First-principles data

Formula  Case  Functional  Remark  ¹¹⁵In isotropic hyperfine constant [MHz]  ¹¹⁵In anisotropic HF coupling A$_{aniso}$ (A∥ = A$_{iso}$ + 2A_aniso) [MHz]
bixbyite In$_{2}$O$_{3}$  molybdenum–oxygen complex (Mo$_{\mathrm{In}}$–O$_{\mathrm{i}}$), charge 0, spin 1/2, on the In site with 6 O at a mean 2.19 Å, about C1 symmetry, nucleus: In with 7 O at 2.14 to 2.30 Å, 3.52 Å from the atom with the most spin  r²SCAN on HSE06 geometries  the isotropic part lacks core polarization  143  2.23